amorphous HfO2 with 6.7×10¹⁴ OH/cm², butanethiol adsorbed, slab cell with a surface area of 1.19 nm² | r²SCAN+rVV10 (remark: one patch of a glass that a learned potential made) | d(S_ads–Hf_surf), shortest: 2.97 Å | net Bader charge on the adsorbed molecule: 0.04 e